First-principles data

Q: What does PBEsol on r²SCAN+rVV10 geometries give for a rutile cell of 16 TiO2 formula units with 1 Ti replaced with Gd and 1 H inserted interstitially (lowest-energy configuration in the search, zero-stress geometry, symmetry P1, a ≤ b along the parent rutile axes) (remark: not checked against measurements; the rutile cell can't hold a distortion that may lower it)?
A: The mean Z*aa(Ti) is 5.95 e, the average Z*bb(Ti) is 5.98 e, the mean cc component of the Born effective charge tensor of Ti is 7.23 e, the mean Z*aa(Gd) is 4.44 e, the average Z*bb(Gd) is 4.44 e and the mean cc component of the Born effective charge tensor of Gd is 4.89 e.

Q: What does PBEsol on r²SCAN+rVV10 geometries give for a Ruddlesden-Popper Sr5Ti4O13 supercell (2 f.u.) containing 1 K on the Sr sublattice and 1 Ta on the Ti sublattice (lowest-energy configuration found, zero stress, SG C2, ideal RP-cell axes a ≤ b) (remark: not checked against measurements)?
A: The mean Z*aa(Ti) is 6.97 e, the average Z*bb(Ti) is 6.96 e, the mean cc component of the Born effective charge tensor of Ti is 5.77 e, the mean Z*aa(Ta) is 7.88 e, the average Z*bb(Ta) is 7.91 e and the mean cc component of the Born effective charge tensor of Ta is 6.77 e.